Simulation summary

Compound & Space group & Theory & Result \\
\hline
Ba$_{2}$Mo$_{2}$F$_{11}$ & P3$_{2}$ & HSE06 hybrid DFT & calculated minimum direct band gap 1.63 eV \\
K$_{2}$CaCeSe$_{4}$ & P2/m & r2SCAN+rVV10 shifted to the HSE06 gap & refractive index in the long-wavelength limit 2.29; high-frequency dielectric constant 5.26; optical constant n at 589 nm 2.65; Δn(λ → ∞) 0.227; double refraction for 589 nm light 0.455; direct absorption onset at α = 1 μm⁻¹ 2.16 eV \\
Cu$_{3}$RhO$_{6}$ & R3 & r2SCAN meta-GGA & Pugh's ratio B/G 2.44; v$_{l}$ 6.99 km s⁻¹; transverse sound velocity 3.60 km s⁻¹; mean sound velocity v$_{m}$ 4.03 km s⁻¹; Debye temperature 562 K; minimum lattice contribution to the thermal conductivity 1.7 W m⁻¹ K⁻¹ \\
SbNH$_{3}$F$_{6}$ & C2/c & r2SCAN+rVV10 & mean Bader charge on antimony atoms 3.42 e; mean Bader charge on nitrogen atoms -0.78 e; mean Bader charge on hydrogen atoms 0.56 e; mean Bader charge on fluorine atoms -0.72 e \\
ScIrGa$_{4}$ & Cmcm & r2SCAN meta-GGA & DOS at E$_{F}$ 0.31 per eV per atom \\
MgIr$_{8}$ & I4/mmm & r2SCAN meta-GGA & orbital-resolved DOS at E$_{F}$ for Ir 5d (eV⁻¹ per Ir atom) 0.85 \\
CsPuSeS & R3m & r2SCAN+rVV10 & electron band mass 11.00 m0 \\
MgMoB4 & Immm, orthorhombic & r2SCAN meta-GGA & mean Bader charge on magnesium atoms 1.69 e; mean Bader charge on molybdenum atoms 1.00 e; mean Bader charge on boron atoms -0.67 e \\
FrLiCdSe$_{2}$ & I$\bar{4}$m2 & HSE06 hybrid DFT & calculated minimum direct band gap 2.46 eV; calculated SOC-corrected band gap 2.30 eV; calculated min. direct gap (incl. SOC) 2.30 eV \\
CsCuNpS$_{3}$ & Cmcm & r2SCAN+rVV10 & a-axis hole mass m$_{h}$,a 1.7 m0; hole effective mass along the c axis 2.2 m0; effective mass of holes in the b direction 12 m0 \\
Mn$_{3}$P$_{2}$ & Pnma & r2SCAN meta-GGA & average Bader volume per Mn atom 11.3 Å^3; average Bader volume per P atom 18.6 Å^3 \\
Zr$_{2}$Mn$_{3}$Ni & R$\bar{3}$m & r2SCAN meta-GGA & local magnetic moment on Zr -0.85 μ_B; local magnetic moment on Mn 3.23 μ_B; local magnetic moment on Ni 0.56 μ_B \\